* cubic yttrium niobate (YNbO4) in F-43m: PBEsol isotropic Poisson ratio (VRH) 0.434, longitudinal sound speed in the polycrystalline material 6.083 km s⁻¹, speed of sound (shear waves, polycrystal) 2.082 km s⁻¹, θD^el 222.6 K
* cubic intermetallic Ta3Pd in Pm-3n: LDA isotropic Poisson ratio (VRH) 0.318, longitudinal sound speed in the polycrystalline material 4.731 km s⁻¹, speed of sound (shear waves, polycrystal) 2.445 km s⁻¹, θD^el 320.0 K
* TaWGe2 in Pm: PBEsol isotropic Poisson ratio (VRH) 0.362, longitudinal sound speed in the polycrystalline material 4.497 km s⁻¹, speed of sound (shear waves, polycrystal) 2.093 km s⁻¹, θD^el 276.7 K
* cubic hafnium tin oxide Hf3SnO8 in P-43m: PBEsol isotropic Poisson ratio (VRH) 0.387, longitudinal sound speed in the polycrystalline material 5.638 km s⁻¹, speed of sound (shear waves, polycrystal) 2.418 km s⁻¹, θD^el 367.3 K
* cubic intermetallic TaRuCu4 in F-43m: r2SCAN isotropic Poisson ratio (VRH) 0.336, longitudinal sound speed in the polycrystalline material 5.291 km s⁻¹, speed of sound (shear waves, polycrystal) 2.629 km s⁻¹, θD^el 378.1 K
* hexagonal strontium nickel copper arsenide Sr2NiCuAs2 in P-6m2: PBEsol isotropic Poisson ratio (VRH) 0.255, longitudinal sound speed in the polycrystalline material 4.651 km s⁻¹, speed of sound (shear waves, polycrystal) 2.667 km s⁻¹, θD^el 318.1 K
* cubic magnesium indium gallium selenide MgInGa4Se8 in F-43m: PBEsol isotropic Poisson ratio (VRH) 0.402
* cubic nickel aluminum phosphide NiAlP in F-43m: r2SCAN isotropic Poisson ratio (VRH) 0.339, longitudinal sound speed in the polycrystalline material 6.763 km s⁻¹, speed of sound (shear waves, polycrystal) 3.341 km s⁻¹, θD^el 471.2 K
* orthorhombic scandium hafnium nitride Sc2HfN in Immm: PBEsol isotropic Poisson ratio (VRH) 0.336, longitudinal sound speed in the polycrystalline material 4.877 km s⁻¹, speed of sound (shear waves, polycrystal) 2.422 km s⁻¹, θD^el 311.5 K
* AuIn3 in Pmm2: PBEsol isotropic Poisson ratio (VRH) 0.452, longitudinal sound speed in the polycrystalline material 2.580 km s⁻¹, speed of sound (shear waves, polycrystal) 0.761 km s⁻¹, θD^el 91.51 K
* pyrite-type MgSe2: r2SCAN isotropic Poisson ratio (VRH) 0.246, longitudinal sound speed in the polycrystalline material 4.747 km s⁻¹, speed of sound (shear waves, polycrystal) 2.756 km s⁻¹, θD^el 322.4 K
* cubic RhPS in P213: PBEsol isotropic Poisson ratio (VRH) 0.244, longitudinal sound speed in the polycrystalline material 7.365 km s⁻¹, speed of sound (shear waves, polycrystal) 4.285 km s⁻¹, θD^el 577.1 K